{"compound": "OH-terminated amorphous SiO2 (4.1 OH nm⁻²)", "system": "inhibitor layer of 2,2,6,6-tetramethyl-3,5-heptanedione (enol) (bound by Hthd + OH* → C11H19O2* + H2O), in-plane cell area 1.45 nm²", "method": "HSE06-D3(BJ)//r²SCAN+rVV10", "remark": "r2SCAN+rVV10 missed its lab check on layers' densities and losses; one patch of a glass that a learned potential made; the full layer is unfavourable at 200 °C and 100 Pa; the slab has a lower form", "saturation uptake per unit area, until sites run out or further molecules gain over 0.6 eV less than the first [molecules per nm²]": 1.4}
{"compound": "underdense amorphous InGaZnO4 of density 5.24 g/cm³", "system": "Ga atom (bonded to 4 O; 3.91 Å from the defect) at an O vacancy holding two H (charge 0; as two H on metals; the missing O was bonded to 2 In and 1 Ga; nearest metals Ga at 1.8 Å, In at 2.3 Å, In at 2.4 Å, Ga at 3.2 Å and Ga at 3.4 Å)", "method": "r2SCAN", "remark": "not checked against measurements; a learned potential made the glass; with the core hole its sign may differ", "Ga 1s XPS binding energy shift (initial-state approximation) referenced to the mean of all Ga sites in the defect-free film [eV]": 0.39, "initial-state contribution to the Ga 1s binding energy shift, referenced to the same atom with no defect present [eV]": 0.03}